First-principles data

With HSE06+D3, we obtain for monoclinic Br$_{2}$ISc (space group #12) an average volume per atom of 34.8 A^3/atom.

With MACE-MPA-0 (machine-learned potential), we obtain for LaNi4Ge2 (space group I4/mcm) a lowest Γ-point phonon frequency excluding acoustic modes (imaginary reported as negative) of 51.10 cm-1.

With r²SCAN, we obtain for a (100)-oriented tetragonal As$_{4}$BeGe$_{2}$Zn surface (space group #121) (8.3 Å thick film) a γ$_{surf}$ of 1.07 J/m².

With SCAN, we obtain for cubic Fe$_{4}$Ge$_{3}$Si (space group #229) an electronic DOS in a window of about ±0.4 eV centered on the Fermi energy of 0.318 states/eV per atom and a mixing enthalpy with respect to Pm$\bar{3}$m FeSi and Pm$\bar{3}$m FeGe of 30.02 meV/atom.

With HSE, we obtain for a germanium-on-aluminum substitution (next to 6 Ni and 2 Ru) in trigonal Al$_{3}$Ni$_{2}$Ru (space group #164) (1 out of 18) an energy of substitution of 1.14 eV.

With optB86b-vdW, we obtain for rhombohedral Al$_{4}$As$_{4}$CdS (space group #160) a calculated widest DOS gap near the Fermi level E$_{F}$ of 1.513 eV and a calculated ε(lowest unoccupied) − ε(highest occupied) of 1.513 eV.

Calculations on trigonal Al$_{5}$Co (space group #164) with HSE yield a net magnetization of 0.19 μB per atom.

Calculations on a (100)-oriented tetragonal HfN$_{5}$Nb$_{4}$ surface (space group #87) (10.5 Å thick film) with r²SCAN+SOC yield a γ$_{surf}$ of 1.91 J/m².

With r²SCAN+rVV10, we obtain for a neutral missing tellurium atom (4-fold site) in rhombohedral AgScTe$_{2}$ (space group #160) (28-site supercell, all Δμ = 0 relative to the elemental phases) a formation energy of 2.66 eV.

Calculations on a (010)-oriented monoclinic FeSSe surface (space group #14) (13.8 Å thick film) with TASK yield a conduction band minimum below the vacuum level of 3.96 eV.

With LDA+U+SOC, we obtain for an erbium-on-cadmium substitution in rock-salt CdO (1 out of 16) an electronic DOS in a window of about ±0.4 eV centered on the Fermi energy of 0.070 states/eV per atom, a total magnetization of the cell of 2.7 μB, a maximum local spin moment of 2.664 μB and a largest absolute orbital contribution to an atom's magnetic moment of 3.886 μB.

Calculations on a (11$\bar{2}$0)-oriented rhombohedral CdS surface (space group #160) (10.3 Å thick film) with Stillinger-Weber (force field) yield a γ$_{surf}$ of 0.92 J/m².

With GGA-PBEsol, we obtain for a neutral arsenic-on-indium antisite (next to 3 As and 1 P) in orthorhombic As$_{5}$Ga$_{2}$In$_{5}$P$_{2}$ (space group #44) (28-site supercell, all Δμ = 0 relative to the elemental phases) a formation energy of 1.61 eV.

With GGA-PBEsol, we obtain for a chlorine-on-fluorine substitution in rutile-type F$_{2}$Ni (1 out of 16) an energy of substitution of 2.07 eV.

Calculations on monoclinic CuIr$_{2}$Zn$_{3}$ (space group #10) with r²SCAN yield a bulk elastic modulus of 192 GPa.

Calculations on hexagonal CuInY (space group #189) with GGA-PBEsol yield a formation enthalpy of -0.47 eV/atom.

With r²SCAN, we obtain for a (010)-oriented monoclinic ClF$_{2}$NaSn surface (space group #11) (9.9 Å thick film) a conduction band minimum below the vacuum level of 1.74 eV.

With MS1, we obtain for a neutral missing aluminum atom in rhombohedral Al$_{3}$CuNb$_{2}$ (space group #166) (supercell of 24 atoms) a calculated ε(lowest unoccupied) − ε(highest occupied) of 0.000 eV.

Calculations on a (11$\bar{2}$0)-oriented rhombohedral F$_{2}$NiPd surface (space group #166) (8.6 Å thick film) with BLYP yield a net magnetization of 0.47 μB per atom.

Calculations on Pb substituting for Y in YB6 (space group Pm-3m) (1 in 8) with AM05 yield an electronic DOS in a window of about ±0.4 eV centered on the Fermi energy of 0.125 states/eV per atom.

With PET-MAD-S 1.6 (machine-learned potential), we obtain for cubic Au$_{2}$BaCa (space group #225) a bulk elastic modulus of 42 GPa.

With GGA-PBEsol, we obtain for tetragonal NbPdZn$_{2}$ (space group #123) a formation enthalpy of -0.29 eV/atom.

Calculations on an arsenic-on-sulfur substitution (3-fold site) in monoclinic FeS$_{5}$U$_{2}$ (space group #15) (1 out of 20) with BEEF-vdW (remark: doubtful: it includes the strain energy of another functional's geometry) yield an energy of substitution of 1.77 eV.

Calculations on a neutral missing titanium atom (site 1 of 3) in trigonal Al$_{2}$C$_{2}$CrTi$_{3}$ (space group #156) (supercell of 32 atoms) with HSE (remark: doubtful) yield a total magnetization of the cell of 5.926 μB.